crystal, symmetry, theory, bulk modulus [GPa], experimental value
Ba3As4O, P21/c, r²SCAN+rVV10, 34, -
Ca3Ru2Ge4, C2/m, r²SCAN, 73, -
CoCr(PO4)2, P21/m, r²SCAN+U, 77, -
LaPdPtGe2, P4/nmm, r²SCAN, 129, -
ZrTi2N4, Cmcm, r²SCAN, 259, -
Zr9Ni2P4, P4/mbm, r²SCAN, 146, -
Y2MgNiO6, R-3, r²SCAN+U, 164, -
Ti5TaC5, C2/m, r²SCAN, 240, -
ordered LaAu2In0.5Al1.5, P-4m2, r²SCAN, 99, -
ScMgPd2, P4/mmm, r²SCAN, 109, -
SrCrSn(PO4)3, R-3, r²SCAN+U, 60, -
Fe2NiPtN, P4/mmm, r²SCAN, 219, -
SrYPt2, Pmn21, r²SCAN, 79, -
α-SnO, P4/nmm, r²SCAN+rVV10, 46, bulk modulus = 35 GPa
CH3EuO7S, P43, r²SCAN+rVV10, 62, -
Ba2PrInSe5, Cmc21, r²SCAN+rVV10, 39, -